Computed values

Task: estimate the PBEsol result for Pb4S3Se (P21/m).
Answer: elastic Debye temperature 224.4 K